First-principles data

r²SCAN predicts that Li7Sr8Mg2MnGa8Al14N31 (P1) has a shear modulus of 81 GPa and a Young's modulus of 201 GPa.
r²SCAN gives Na4PtOS2 (Pbam) a shear modulus of 24 GPa and a Young's modulus of 60 GPa.
r²SCAN predicts that SrSnTe2 (P4/mmm) has a shear modulus of 22 GPa and a Young's modulus of 56 GPa.
r²SCAN predicts that Cd3ZnP8 (P21) has a shear modulus of 33 GPa and a Young's modulus of 85 GPa.
GGA-PBEsol gives tetragonal Pd₅ZnI (P4/mmm) a shear modulus of 35 GPa and a Young's modulus of 97 GPa.
GGA-PBEsol predicts that orthorhombic Ti₄SiB₇ (Cmcm) has a shear modulus of 226 GPa and a Young's modulus of 518 GPa.
r²SCAN predicts that BaBeO2 (R-3c) has a shear modulus of 28 GPa and a Young's modulus of 74 GPa.
GGA-PBEsol predicts that tetragonal Ra₄Nb₆O₁₃ (I4/mmm) has a shear modulus of 78 GPa and a Young's modulus of 200 GPa.
r²SCAN predicts that tetragonal TbCoSi₃ (I4mm) has a shear modulus of 79 GPa and a Young's modulus of 197 GPa.
r²SCAN gives rhombohedral MoSi₂P₄ (R3m) a shear modulus of 30 GPa and a Young's modulus of 72 GPa.
DFT-LDA predicts that trigonal K₂BaO₂ (P-3m1) has a shear modulus of 22 GPa and a Young's modulus of 56 GPa.
r²SCAN gives GdCuGe24Si32BP5 (P1) a shear modulus of 57 GPa and a Young's modulus of 140 GPa.
r²SCAN gives rhombohedral ScIrAl₄GeSi (R3m) a shear modulus of 52 GPa and a Young's modulus of 133 GPa.
r²SCAN gives cubic ordered Zr₀.₅Ti₀.₅Co (Fm-3m) a shear modulus of 69 GPa and a Young's modulus of 179 GPa.
r²SCAN predicts that orthorhombic Pa₂CuAu₃ (Fmmm) has a shear modulus of 61 GPa and a Young's modulus of 158 GPa.
r²SCAN predicts that tetragonal Ti₂CuAu₂ (I4/mmm) has a shear modulus of 50 GPa and a Young's modulus of 134 GPa.
r²SCAN predicts that orthorhombic HfP₂ (Pnma) has a shear modulus of 94 GPa and a Young's modulus of 229 GPa.
r2SCAN+rVV10 predicts that monoclinic BiMg₂O₃(OH)₃ (Cm) has a shear modulus of 37.9 GPa and a Young's modulus of 99.4 GPa.
r²SCAN predicts that hexagonal ordered Fe₃Sn₀.₅Ge₀.₅ (P-6m2) has a shear modulus of 53 GPa and a Young's modulus of 139 GPa.
r2SCAN+U+rVV10 gives Fe12SiO(OH)26 (Cm) a shear modulus of 11 GPa and a Young's modulus of 28 GPa.
GGA-PBEsol predicts that orthorhombic Hf₂Nb₃BeGeSi₂ (Pnma) has a shear modulus of 116 GPa and a Young's modulus of 285 GPa.
r²SCAN gives monoclinic Ba₁₆GdSc₁₅O₄₀ (Pm) a shear modulus of 51 GPa and a Young's modulus of 131 GPa.
r²SCAN gives orthorhombic RbK₂GaO(O₂)₂ (Cmc2₁) a shear modulus of 21 GPa and a Young's modulus of 55 GPa.
r²SCAN gives CsNi14Al8P2 (P4/mmm) a shear modulus of 47 GPa and a Young's modulus of 122 GPa.